## oxygen vacancy in amorphous In–Ga–O (In:Ga = 2:1), simulation cell of 180 atoms, sample ID 6
HISS + transition-state theory with r2SCAN prefactors results
remark: a learned potential made the glass; not checked against measurements; corrected for the glass's own relaxation
log₁₀(D / cm² s⁻¹) in charge state +2 at 100 °C: -25.3
log₁₀(D / cm² s⁻¹) in charge state +2 at 200 °C: -20.1

## the reaction CH3CH2I* → CH3CHI* + H* on Ir(111) precovered with 1.9 (EtCp) per nm², 1.61 nm² cell
harmonic transition-state theory on RPBE//rev-vdW-DF2 results
remark: any barrier to entering the layer is left out; may be too fast, as any rise to the separated fragments isn't counted; a reactant or product has no intact minimum
log10 of the reactive sticking coefficient at 300 °C, neglecting site blocking by the layer: -17.8

## reaction MoBr* + H* → Mo* + HBr* on Mo/Si-terminated tetragonal MoSi2(110)
r2SCAN+rVV10//rev-vdW-DF2 results
remark: the same calculation in rev-vdW-DF2 missed its lab check; a lower path, on which other bonds change too, may exist
E_act vs. separately adsorbed reactants: 2.24 eV

## vanadium in place of an tungsten atom in amorphous W2C, site-averaged
r2SCAN results
remark: a learned potential made the glass
QTAIM charge of V: 1.13 e
atoms-in-molecules (AIM) volume of V: 9.6 Å3
m_V: 0 μB
separation of the vanadium atom from its closest neighbor: 2.09 Å

## dissociation of [Ce(C6H6O7)(H2O)6]⁺ into [Ce(C6H5O7)(H2O)6] and H⁺ in aqueous solution, ligand, in any protonation state: citrate
ωB97M-V/SMD//B3LYP-D4 with 12 explicit outer waters results
remark: this method missed its lab check; the method's mean absolute error on like measurements is 1.6 log units
pKa (25 °C): 3.8
ΔG° of reaction at 25 °C: 21.5 kJ mol⁻¹

## gas-phase dissociative ionization e⁻ + SnMe3(NiPr2) → SnMe2(NiPr2) + CH3⁺ + 2 e⁻
r2SCAN-D4//ωB97X-D3(BJ) results
remark: not checked against measurements
0 K thermochemical limit for the reaction: 12.61 eV

## bare cubic TaN(100), distorted, Mg atom (bonded to 7 C, and to N of the surface) of intact adsorbed MgCp2, coverage 0.65 per nm²
PBEsol ΔSCF on r2SCAN+rVV10 geometries results
remark: not checked against measurements; the thin slab distorts; the surface is metastable, as it has a lower form; partly dissociated, with a bond stretched by over 18%; the slab is probably too thin, so it may be 0.4 eV off
core-level Mg 2p3/2 binding-energy shift (relative to Mg bonded to 10 C in gaseous MgCp2, after adding the adsorbate-free surface's work function): -1.83 eV

## bare monoclinic HfO2(-111), C atom (bonded to 3 H and N; C-N 1.43 Å) of intact adsorbed Ta(NMe2)5, coverage 0.76 per nm²
r2SCAN ΔSCF on r2SCAN+rVV10 geometries results
remark: not checked against measurements; partly dissociated, with a bond stretched by over 18%
carbon 1s core-level binding-energy shift relative to C bonded to 3 H and N in gaseous Ta[N(CH3)2]5: 0.22 eV
initial-state part of the C 1s shift (relative to C bonded to 3 H and N in gaseous Ta(NMe2)5): 1.54 eV
final-state (screening) part of the C 1s shift (relative to C bonded to 3 H and N in gaseous Ta(NMe2)5): -1.32 eV

## [Al(H2O)6]³⁺ + C6H15NO3 ⇌ [Al(C6H15NO3)(H2O)5]³⁺ + H2O in water, ligand, in any protonation state: triethanolamine
PBE0-D3(BJ)/SMD//B3LYP-D4 with 12 explicit outer waters results
remark: the same calculation in ωB97M-V/SMD missed its lab check; the method's mean absolute error on like measurements is 3.3 log units
log stability constant (log₁₀ K) at 25 °C: 7.6

## amorphous In-Ga-O with In:Ga = 1:2, H atom (neighbours Ga at 1.72 Å (which has 4 O), In at 1.93 Å (5 O); nearest O at 2.49 and 2.56 Å) at interstitial H (charge -1; as H on metal; nearest metals Ga at 1.7 Å, In at 1.9 Å, Ga at 3.0 Å, Ga at 3.3 Å and In at 3.3 Å)
HSE06 on r2SCAN geometries results
remark: such values missed their lab check, which had only other elements; a learned potential made the glass; usually not the lowest form at this charge
²H C_Q: 0.065 MHz
EFG asymmetry parameter η: 0.21

## sapphire (Al2O3), Cl-Hf pair (Cl_O–Hf_Al), ground-state structure at each charge state q
DD-r2SCAN results
remark: the pair may not be bound; not checked against measurements
lowest principal elastic dipole moment at charge +2 and EF = Ev (positive sign: defect expands the lattice): 27.0 eV
P2 (principal elastic dipole components ordered P1 ≤ P2 ≤ P3, positive = expansive), q = +2, EF = E_VBM: 34.8 eV
most positive principal value of the elastic dipole tensor for charge state +2, Fermi level pinned at the VBM (positive for an expansive defect): 46.7 eV

## HfZrO4 [Pc], Ga on Hf's site next to N on O's site, polar orthorhombic phase, Hf and Zr in alternate (001) planes, charge +3, spin 1/2, on the O site with 1 Hf and 2 Zr at a mean 2.11 Å, about C1 symmetry, nucleus: O with 1 N at 1.30 Å, 1 Zr at 2.20 Å and 1 Hf at 2.42 Å, 1.3 Å from the atom with the most spin
r2SCAN on HSE06 geometries results
remark: in a test radical the isotropic part was over 25% off the all-electron value
a_iso(¹⁷O): -40.1 MHz
¹⁷O dipolar hyperfine coupling T (A∥ = a_iso + 2T): -45.7 MHz

## an O vacancy with added F near the interface of amorphous SiO2 on amorphous InGaZnO4 (model 2), 1.2 Å into the amorphous InGaZnO4 from interface 1
r2SCAN results
remark: one site in one model; the defect moves or rebonds away from this site; a nearby site is lower; a lower state of another sort isn't counted; a lower structure may be missing; not checked against measurements
energy to release F to an interstitial site 7.0 Å into amorphous InGaZnO4, Fermi level at the VBM of amorphous InGaZnO4: 2.32 eV

## CH3C(O)OOH + SiF3(AsH2) reaction yielding CH3COOH + SiF3(OAsH2) in water, 1 molar in pure water, molecules treated as undissociated, explicit solvent omitted
DLPNO-CCSD(T)/CBS//B3LYP-D4 plus ωB97M-V/SMD solvation results
remark: checked against only a few measurements
Gibbs free energy of reaction at 25 °C: -398.6 kJ mol⁻¹

## glassy Ga2O3, Ga atom (bonded to 4 O; 2.50 Å from the defect) at an O vacancy (charge +2; the missing O was bonded to 3 Ga; nearest metals Ga at 1.8 Å, Ga at 2.5 Å, Ga at 2.5 Å, Ga at 2.5 Å and Ga at 3.1 Å)
r2SCAN results
remark: such values missed their lab check; a learned potential made the glass; includes a lasting rearrangement of the glass
⁷¹Ga quadrupole coupling C_Q (eQV_zz/h): -13.4 MHz
EFG asymmetry parameter η: 0.13

## amorphous In-Ga-Zn oxide (In:Ga:Zn = 1:3:6), O atom (bonded to 1 Ga and 2 Zn; 3.36 Å from the defect) at an O vacancy holding one H (charge -1; as H on metal; the missing O was bonded to 1 Ga and 3 Zn; nearest metals Zn at 1.9 Å, Zn at 2.0 Å, Ga at 2.1 Å, Zn at 2.7 Å and Ga at 2.8 Å)
LAK on r2SCAN geometries results
remark: such values missed their lab check; a learned potential made the glass; metals trap two of the electrons, and in HSE06 such forms are almost never as stable as charge +1
NQCC C_Q for ¹⁷O: 4.59 MHz

## amorphous Ga-Zn oxide (Ga:Zn = 2:1), Ga atom (bonded to 4 O; 3.81 Å from the defect) at interstitial H (charge -1; as a hydroxyl; nearest metals Ga at 2.4 Å, Zn at 2.5 Å, Ga at 2.7 Å, Zn at 2.8 Å and Ga at 2.9 Å)
LAK on r2SCAN geometries results
remark: such values missed their lab check; a learned potential made the glass; metals trap two of the electrons; includes a lasting rearrangement of the glass
⁷¹Ga quadrupole coupling C_Q (eQV_zz/h): -17.3 MHz

## amorphous In-Ga-Zn-O (In:Ga:Zn = 1:1:2), Zn atom (bonded to 4 O; 3.77 Å from the defect) at an O vacancy (charge +2; the missing O was bonded to 2 In, 1 Ga and 1 Zn; nearest metals In at 2.3 Å, Zn at 2.5 Å, Ga at 2.8 Å, In at 2.8 Å and Ga at 3.0 Å)
HSE06 on r2SCAN geometries results
remark: such values missed their lab check; a learned potential made the glass
C_Q(⁶⁷Zn): -27.6 MHz

## CoYGe2 [Cmcm]
PBEsol results
remark: not checked against measurements
G/A (ballistic) across (001): 0.710 ×10¹⁵ S/m²
G/A (ballistic) across (100): 0.613 ×10¹⁵ S/m²
G/A (ballistic) across (010): 0.317 ×10¹⁵ S/m²
G/A (ballistic) across (110): 0.602 ×10¹⁵ S/m²
G/A (ballistic) across (101): 0.676 ×10¹⁵ S/m²
G/A (ballistic) across (011): 0.696 ×10¹⁵ S/m²

## amorphous In-Zn-O with In:Zn = 1:1, O atom (bonded to 3 In and 1 Zn; to 3 In without the defect; 3.61 Å from the defect) at interstitial H (charge -1; as a hydroxyl; nearest metals Zn at 2.6 Å, Zn at 2.6 Å, In at 2.7 Å, In at 2.7 Å and Zn at 3.0 Å)
LAK on r2SCAN geometries results
remark: such values missed their lab check; a learned potential made the glass; it may ionize in a larger cell; metals trap two of the electrons, and in HSE06 such forms are almost never as stable as charge +1; includes a lasting rearrangement of the glass
NQCC C_Q for ¹⁷O: 4.94 MHz

## lithium at the Σ3 (111)[1-10] symmetric tilt grain boundary in fcc copper, one impurity atom per 0.66 nm²
PBEsol results
remark: the same calculation in r2SCAN missed its lab check
minimum segregation energy over all sites, relative to a substitutional site in bulk Cu (negative if bound): -0.01 eV

## SiC [F-43m], Ge on Si's site at the C core of the Lomer edge dislocation, Burgers vector 1/2⟨110⟩, line along ⟨110⟩, glide plane (001), core structure: 5/7 ring, one defect per 12.3 Å of line
r2SCAN results
remark: the crystal between the cell's cores is strongly sheared
nearest-neighbor distance of Ge at the dislocation core, charge state 0: 2.01 Å
net atomic charge of Ge at the dislocation core from Löwdin population analysis, charge state 0: 0.81 e
distance from the dislocation core center to the most stable site, q = 0: 3.1 Å
percentage excess in Voronoi volume, in the pristine core, at its preferred site in charge state 0: 19.8 %

## wurtzite AlN [P63mc], Ca-S pair (Ca_Al–S_N), charge +1, spin 1/2, about Cs symmetry, nucleus: N with 4 Al at 1.86 to 1.91 Å, 2.78 Å from the atom with the most spin, mean of 2 alike
DD-PBE0 on HSE06 geometries results
¹⁴N Fermi contact hyperfine constant: 3.84 MHz
¹⁴N anisotropic hyperfine constant b (A∥ = a + 2b): 3.46 MHz
e²Qq/h (¹⁴N): 0.07 MHz
N↑ − N↓ in the atom's Voronoi cell: 0.059 electrons

## Ge(100)-(2×1) with coadsorbed OH and H (one pair per dimer, all OH along one edge of the dimer row), band of the Ge-H stretch of GeH bonded to three Ge (one mode per cell) at the reacting site after the step O-H* + Hf(NMe2)4 → O-Hf(NMe2)3* + HNMe2, computational cell 1.3 nm² in area
PBEsol results
remark: not checked against measurements; another conformer than in r2SCAN+rVV10; the product may have lower forms
out-of-plane IR intensity per cell: 10 km/mol

## the gas-phase ligand exchange RhH2Cl + AlH3 → RhH3 + AlH2Cl
CCSD(T)//ωB97X-D3(BJ) results
remark: not checked against measurements
ΔH_rxn at 298 K: -132.3 kJ mol⁻¹

## gas-phase dissociation Sc(tBu)Cl2⁻ → ScCl2⁻ + tBu
ωB97M-V//ωB97X-D3(BJ) results
remark: not checked against measurements
energy of dissociation at 0 K: 2.23 eV

## CdMg3Te4 [P-43m], interstitial Zn (Zn_i), alloy with an ordered atomic arrangement
r2SCAN+rVV10 with HSE06 band edges results
remark: a lower state may be missing; spin-orbit coupling matters here, and is left out; the host's gap may be too narrow
(2+/0) CTL above the VBM: 1.63 eV
(2+/0) CTL below the CBM: 1.13 eV

## the gas-phase protolysis WH2Cp2 + PH3 → WH2(PH2)Cp + CpH
ωB97M-V//ωB97X-D3(BJ) results
remark: this method missed its lab check on activation energies
enthalpy of the singlet transition state for step 1 of 2 relative to the separated reactants at 298 K: 182.0 kJ mol⁻¹

## β-Si3N4(10-10) with a mixed termination of 4.5 NH2 nm⁻² and 4.5 NH nm⁻², etch step (*N)3SiF + HCl(g) → (*N)2SiClF + *NH (HCl breaking the Si-N back bond), simulation box with 1.32 nm² in-plane area
r2SCAN+rVV10 results
energy of the highest occupied state of the initial slab, referenced to vacuum: -5.01 eV
pre-reaction lowest unoccupied energy level of the slab with respect to vacuum: -0.74 eV
Δμ⊥ per cell (initial surface → adsorbed products, outward positive): -0.03 e Å

## lone Hf ad-atom on W(110)
r2SCAN+rVV10 results
shortest adatom–W bond length at the global-minimum site: 2.64 Å
perpendicular height over the clean surface's highest atom, in the most favorable site: 2.07 Å
QTAIM (Bader) charge at the minimum-energy site: 0.79 e
abs(μ_spin) on the adatom (Hirshfeld, lowest site): 0.48 μB

## α-cristobalite SiO2(101) with 4.9 single silanols per nm², Mn atom (in C7H9Mn; bonded to 5 C, and to 2 O of the surface) of the adsorbed product of the step O-H* + Mn(EtCp)2 → O-Mn(EtCp)* + EtCpH, coverage 0.61 per nm²
PBEsol ΔSCF on r2SCAN+rVV10 geometries results
remark: not checked against measurements; the free molecule's spin state is unsure; the product may have lower forms; less sure, as electrons probably drifted into a level that the hole pulls down; about the mean of a spin-split line; less sure for a transition metal in a compound
core-level Mn 2p3/2 binding-energy shift (relative to Mn bonded to 8 C in gaseous Mn(MeCp)(CO)3): -0.14 eV

## gas-phase ligand exchange SiH2(OCH3)2 + SiH4 → 2 SiH3OCH3
PBE0-D3(BJ)//ωB97X-D3(BJ) results
remark: not checked against measurements; part of the path wasn't followed, so the barrier may be higher
ΔH‡(298 K) from separated reactants on the singlet surface: 92.5 kJ mol⁻¹